Computed values

## a-HfO$_2$ with an OH site density of 6.7 sites/nm², tricarbonyl(1,3-cyclohexadiene)ruthenium adsorbed, A = 1.19 nm² per cell
r²SCAN+rVV10 results
remark: one patch of a glass that a learned potential made
d$_{min}$(O_molecule–H_surface): 2.17 Å
Q$_{Bader}$(adsorbate): -0.03 e

## non-crystalline Si$_3$N$_4$ with 4.3 surface NH$_2$ and 4.3 surface NH per square nanometer, W(CO)6 adsorbed, A = 1.16 nm² per cell
r²SCAN+rVV10 results
remark: one patch of a glass that a learned potential made; the slab has a lower form
d$_{min}$(O_molecule–H_surface): 2.40 Å
Q$_{Bader}$(adsorbate): -0.04 e

## a-SiO$_2$ with an OH site density of 4.1 sites/nm², MoO2Br2 adsorbed, A = 1.45 nm² per cell
r²SCAN+rVV10 results
remark: one patch of a glass that a learned potential made; the slab has a lower form
d$_{min}$(O_molecule–H_surface): 1.87 Å
Q$_{Bader}$(adsorbate): 0.04 e

## a-Al$_2$O$_3$ with an OH site density of 7.2 sites/nm², Mo(CO)6 adsorbed on a full inhibitor layer of iodoethane (bound by EtI + H* → C2H5* + HI; 4.5 per nm²), less one molecule per cell,, A = 1.11 nm² per cell
r²SCAN+rVV10 results
remark: one patch of a glass that a learned potential made; the slab has a lower form
d$_{min}$(O_molecule–H_surface): 2.11 Å
h(Mo) of the precursor above the uppermost heavy atom of the unperturbed layer: 2.1 Å
Q$_{Bader}$(adsorbate): -0.04 e